Calculated properties

PBE predicts that W$_2$FeB$_2$ [Immm] has a DOS near E$_F$ (about ±0.2 eV) of 0.563 states/eV per atom.
RPBE predicts that PdAu [P4/nmm] (remark: doubtful) has a DOS near E$_F$ (about ±0.2 eV) of 0.811 states/eV per atom.
LDA gives the TiMo (010) surface [Cmmm] (film 4.6 angstroms in thickness) a DOS near E$_F$ (about ±0.2 eV) of 1.113 states/eV per atom.
rev-vdW-DF2 predicts that the LiSc$_2$Ga$_2$ (100) surface [P4/mbm] (film 6.9 angstroms in thickness) has a DOS near E$_F$ (about ±0.2 eV) of 1.214 states/eV per atom.